Simulation summary

NH2 adsorbed on the Mo(110) surface precovered with 10.7 × 10^14 O atoms/cm², surface cell area 1.12 nm² / rev-vdW-DF2 (remark: the layer has a lower arrangement that the search missed) / net Bader charge on the adsorbate: -0.37 e / work function change on adsorption: -0.24 eV / highest harmonic wavenumber of the adsorbate: 3389 cm-1